| compound | symmetry | system | expt. | method | remark | result |
|---|---|---|---|---|---|---|
| Ga3PAsSb | Imm2 | - | - | DFT (r2SCAN) | - | crystallographic density D_x 5.085 g cm⁻³; mean NN distance 2.462 Å; cell length a 4.068 Å; b-axis length 4.069 Å; c lattice constant 17.23 Å; ⟨d_NN⟩ (Ga site, 4-fold coordination) 2.492 Å |
| Zn4Sn2SiGeO12 | R3, rhombohedral | under an applied pressure of 10 GPa | - | DFT-PBE | - | calculated direct band gap 1.925 eV |
| Ba2TiSnO6 | P4/mmm, tetragonal | - | - | PET-MAD-S 1.6 (machine-learned potential) | - | mean atomic volume 13.4 Å^3/atom |
| Pb4S2SeTe | P2/m, monoclinic | - | - | hybrid DFT (HSE06) | - | calculated direct band gap 0.614 eV |
| MnLi | Pm-3m, cubic | - | - | DFT-PBEsol | not the ground state | net spin moment 1.81 Bohr magnetons per atom |
| TiO2 | P42/nmc, tetragonal | - | TiO2 (TiO2(B)): band gap 3.0 eV (n-type) | PW91 | - | calculated VBM–CBM gap 2.46 eV |
| La2MnCoSi2 | P-4m2 | +1.2% uniaxial strain along [110] | - | MACE-MPA-0 (machine-learned potential) | - | mean atomic volume 20.6 Å^3/atom |
| Pb2ZrTiO6 | P4mm, tetragonal | uniaxial strain ∥ [110]: +2.25% | - | DFT-PBE | - | calculated direct band gap 2.939 eV |
| HfW2ZrO8 | P2/m, monoclinic | - | - | DFT-PBEsol | - | formation energy per atom -2.58 eV/atom |
| Si2GeO6 | C222, orthorhombic | uniaxial strain ∥ [100]: +0.8% | - | HSE06@PBE | - | calculated direct band gap 6.462 eV |
| BaTiO2S | Pm, monoclinic | uniaxial strain ∥ [010]: -0.8% | - | DFT-PBE | - | longest O–X distance (X = first-shell neighbor) 1.950 Å; mean lateral strain ε_lat 0.383 % |
| AlB3N2P2 | P3m1, trigonal | - | - | GFN1-xTB (tight binding) | - | mean atomic volume 10.5 Å^3/atom |